Simulation summary

r²SCAN+rVV10 run on FrSeO2Cl (space group P21/m) finished: mean Bader basin volume (Fr) = 40.5 Å³, mean Bader basin volume (Se) = 17.3 Å³, mean Bader basin volume (Cl) = 32.0 Å³, mean Bader basin volume (O) = 18.9 Å³
DFT (r2SCAN) run on PuZrF7 (space group P21) finished: magnetisation = 0.38 T
r²SCAN+rVV10 run on BiGaSe (space group P3m1) finished: states at Fermi level with spin-orbit coupling = 0.18 per eV per atom
DFT (r2SCAN) run on Nb4Ir3Pt (space group P2/m) finished: formation energy = -0.62 eV/atom
DFT (r2SCAN) run on Sr2Pd6Sb3 (space group P-62m) finished: permittivity at 633 nm (ε1) = 1.4, permittivity at 633 nm (ε2) = 19
DFT (r2SCAN) run on Fe7RhN2 (space group Fm-3m) finished: nearest neighbours (Fe–N) = 1.91 Å, nearest neighbours (Fe–Fe) = 2.70 Å, nearest neighbours (Fe–Rh) = 2.70 Å
r²SCAN+rVV10 run on BaSnAs (space group P4/nmm) finished: shear modulus = 11.3 GPa, Young's modulus = 30.8 GPa, Poisson ratio = 0.36, density = 5.43 g/cm³, hydrostatic bulk modulus = 36.5 GPa, universal anisotropy index = 23
DFT (r2SCAN) run on Ag4Zn (space group I4/mmm) finished: plasma frequency = 8.62 eV, rms Fermi velocity = 13.5 ×10⁵ m/s, resistivity times mean free path = 9.25 ×10⁻¹⁶ Ω m², lowest plasma frequency = 8.52 eV, highest plasma frequency = 8.82 eV, resistivity times mean free path along best axis = 9.05 ×10⁻¹⁶ Ω m²
DFT (r2SCAN) run on V5Ni (space group Cmmm) finished: log moment slope with log volume = 10.5, hydrostatic bulk modulus = 180 GPa
hybrid DFT (HSE06) run on Tl2US3 (space group P21/m) finished: calculated least direct gap = 2.19 eV
r²SCAN shifted to the HSE06 gap run on Li3YSc2Se6 (space group C2/m) finished: calculated onset above band gap = 0.87 eV, onset of direct absorption at 10 per μm = 3.17 eV, direct absorption at 589 nm = 0.00 per μm, efficiency of an ideal solar cell 0.5 μm thick by direct absorption = 2.9 %
r²SCAN+rVV10 shifted to the HSE06 gap run on K2BeGeSe4 (space group I-4) finished: refractive index at 589 nm (across c) = 2.57, refractive index at 589 nm (along c) = 2.39